Simulation summary

[r²SCAN] BaBiO₄B (Pnma): percent change of axes for 1 percent of volume (a) = 0.50, percent change of axes for 1 percent of volume (b) = 0.16, percent change of axes for 1 percent of volume (c) = 0.34
[r2SCAN+rVV10] Cu2BeSiTe4 (I-42m): percent change of axes for 1 percent of volume (a) = 0.35, percent change of axes for 1 percent of volume (c) = 0.31
[r²SCAN] Nb₅Ba₂O₉ (P4/mmm): percent change of axes for 1 percent of volume (a) = 0.29, percent change of axes for 1 percent of volume (c) = 0.41
[r2SCAN+rVV10] Ag2ZnSnTe4 (I-42m): percent change of axes for 1 percent of volume (a) = 0.36, percent change of axes for 1 percent of volume (c) = 0.28
[r²SCAN] IrCdSr₃O₆ (R3̄c): percent change of axes for 1 percent of volume (a) = 0.37, percent change of axes for 1 percent of volume (c) = 0.27
[r²SCAN] Rh₂LaP₂ (P4/nmm): percent change of axes for 1 percent of volume (a) = 0.35, percent change of axes for 1 percent of volume (c) = 0.31
[r2SCAN+U] monoclinic bismuth chromite: percent change of axes for 1 percent of volume (a) = 0.32, percent change of axes for 1 percent of volume (b) = 0.44, percent change of axes for 1 percent of volume (c) = 0.28
[r²SCAN] InSc₂ (P6₃/mmc) (remark: In frozen waves, with the same functional and other k-points, the mode nearest to the one at 104 cm⁻¹ lies at 90, so that frequency is doubtful): percent change of axes for 1 percent of volume (a) = 0.31, percent change of axes for 1 percent of volume (c) = 0.38
[r²SCAN] post-titanite CaGe₂O₅: percent change of axes for 1 percent of volume (a) = 0.53, percent change of axes for 1 percent of volume (b) = 0.21, percent change of axes for 1 percent of volume (c) = 0.26
[r²SCAN] TaZr₃C₄ (Cmmm): percent change of axes for 1 percent of volume (a) = 0.33, percent change of axes for 1 percent of volume (b) = 0.34, percent change of axes for 1 percent of volume (c) = 0.33
[r²SCAN] AlTb (Pbcm): percent change of axes for 1 percent of volume (a) = 0.34, percent change of axes for 1 percent of volume (b) = 0.30, percent change of axes for 1 percent of volume (c) = 0.36
[r²SCAN] WTi (P2₁/m): percent change of axes for 1 percent of volume (a) = 0.27, percent change of axes for 1 percent of volume (b) = 0.31, percent change of axes for 1 percent of volume (c) = 0.41
[r2SCAN+rVV10] LaCuSb2 (P4/nmm): percent change of axes for 1 percent of volume (a) = 0.24, percent change of axes for 1 percent of volume (c) = 0.52
[r²SCAN] Ti₃B₄ (Immm): percent change of axes for 1 percent of volume (a) = 0.29, percent change of axes for 1 percent of volume (b) = 0.38, percent change of axes for 1 percent of volume (c) = 0.33
[r2SCAN+rVV10] SrCl2·2H2O (C2/c): percent change of axes for 1 percent of volume (a) = 0.73, percent change of axes for 1 percent of volume (b) = 0.24, percent change of axes for 1 percent of volume (c) = 0.15
[r²SCAN] ZnCdHg₂S₄ (I4̄2m): percent change of axes for 1 percent of volume (a) = 0.32, percent change of axes for 1 percent of volume (c) = 0.35
[r²SCAN] Bi₂CoHf₆ (P6̄2m): percent change of axes for 1 percent of volume (a) = 0.30, percent change of axes for 1 percent of volume (c) = 0.40
[r2SCAN+rVV10] Sc₂TeS₂ (Immm): percent change of axes for 1 percent of volume (a) = 0.30, percent change of axes for 1 percent of volume (b) = 0.19, percent change of axes for 1 percent of volume (c) = 0.51
[r²SCAN] Pd₅Mn₃ (Cmmm): percent change of axes for 1 percent of volume (a) = 0.24, percent change of axes for 1 percent of volume (b) = 0.37, percent change of axes for 1 percent of volume (c) = 0.39
[r2SCAN+rVV10] Ti₃LiS₆ (P3̄m1): percent change of axes for 1 percent of volume (a) = 0.18, percent change of axes for 1 percent of volume (c) = 0.64
[r²SCAN] Na5Al3F14 (P4/mnc): percent change of axes for 1 percent of volume (a) = 0.34, percent change of axes for 1 percent of volume (c) = 0.32
[r²SCAN] CoFe₂ (Cmmm): percent change of axes for 1 percent of volume (a) = 0.33, percent change of axes for 1 percent of volume (b) = 0.34, percent change of axes for 1 percent of volume (c) = 0.33
[r2SCAN+rVV10] chalcopyrite copper gallium telluride (I4̄2d): percent change of axes for 1 percent of volume (a) = 0.34, percent change of axes for 1 percent of volume (c) = 0.33
[r²SCAN] In₂Ca (P6₃/mmc): percent change of axes for 1 percent of volume (a) = 0.27, percent change of axes for 1 percent of volume (c) = 0.46
[r²SCAN] scandium(III) sulfide (Fddd): percent change of axes for 1 percent of volume (a) = 0.36, percent change of axes for 1 percent of volume (b) = 0.35, percent change of axes for 1 percent of volume (c) = 0.29
[r2SCAN+U] Ga₂Fe₂Bi₂O₉ (Pbam): percent change of axes for 1 percent of volume (a) = 0.45, percent change of axes for 1 percent of volume (b) = 0.30, percent change of axes for 1 percent of volume (c) = 0.26
[r²SCAN] hcp lutetium: percent change of axes for 1 percent of volume (a) = 0.32, percent change of axes for 1 percent of volume (c) = 0.36
[r2SCAN+rVV10] SnHgAg₂Se₂S₂ (C2): percent change of axes for 1 percent of volume (a) = 0.37, percent change of axes for 1 percent of volume (b) = 0.46, percent change of axes for 1 percent of volume (c) = 0.17
[r²SCAN] neodymium oxyhydride (P4/nmm): percent change of axes for 1 percent of volume (a) = 0.32, percent change of axes for 1 percent of volume (c) = 0.37
[r2SCAN+U] FeSr₂O₃F (P4/nmm): percent change of axes for 1 percent of volume (a) = 0.32, percent change of axes for 1 percent of volume (c) = 0.37
[r²SCAN] Ir₃ZrB₄ (P6₃/m): percent change of axes for 1 percent of volume (a) = 0.38, percent change of axes for 1 percent of volume (c) = 0.23
[r²SCAN] Ti₂PbO₅ (Pmmn): percent change of axes for 1 percent of volume (a) = -0.14, percent change of axes for 1 percent of volume (b) = 0.07, percent change of axes for 1 percent of volume (c) = 1.06